First-principles data

[a collision-limit estimate on ωB97M-V//PBE0-D3(BJ)] the gas-phase reaction InF2 → InF + F (remark: not checked against measurements): upper bound on log10(k∞/s⁻¹) at 200 °C = -12.3, upper bound on log10(k∞/s⁻¹) at 300 °C = -7.5, upper bound on log10(k∞/s⁻¹) at 400 °C = -4.1